According to PET-OMat-S (machine-learned potential), Mn4FeRh7Si4 [P-43m] (remark: doubtful: the cell and its end members may not have kept one structure) has a ΔH_mix relative to MnFe2Si (Fm-3m) and MnRh2Si (Fm-3m) of 8.322 meV/atom.
According to PET-OMat-S (machine-learned potential), MnFeRhSi [F-43m] (remark: doubtful: the cell and its end members may not have kept one structure) has a ΔH_mix relative to MnFe2Si (Fm-3m) and MnRh2Si (Fm-3m) of 35.08 meV/atom.